First-principles data

Calculations on Mn2SnF6 (space group P-31m) with HSE06 yield a theoretical band gap of 4.06 eV.

Calculations on Ti4Hf2Ir4Co2Al3Ga (space group Fmm2) with OFR2 yield a density of states within about 0.4 eV of the Fermi level of 0.717 states/eV per atom.